Calculated properties

La4SiO2 [Cmcm] / r2SCAN / Si-site V_zz -1.72 ×10²¹ V/m² / asymmetry parameter η of the Si EFG tensor 0.70 / asymmetry parameter η of the O EFG tensor 0.62
Ba2CuZnO4 [P4/mmm] / r2SCAN+U / Ba-site V_zz 3.93 ×10²¹ V/m² / asymmetry parameter η of the Ba EFG tensor 0.00 / magnitude of C_Q(Ba) 22.4 MHz / frequency of the uppermost Ba NQR line 11.2 MHz / Cu-site V_zz -5.60 ×10²¹ V/m² / asymmetry parameter η of the Cu EFG tensor 0.00
Sr2AgZn [P4/mmm] / r2SCAN / Zn-site V_zz 0.93 ×10²¹ V/m² / asymmetry parameter η of the Zn EFG tensor 0.00 / magnitude of C_Q(Zn) 2.75 MHz / frequency of the uppermost Zn NQR line 0.824 MHz
Rb2AsF5 [Cmcm] / r2SCAN / As-site V_zz -18.8 ×10²¹ V/m² / asymmetry parameter η of the As EFG tensor 0.05 / magnitude of C_Q(As) 141 MHz / frequency of the uppermost As NQR line 70.8 MHz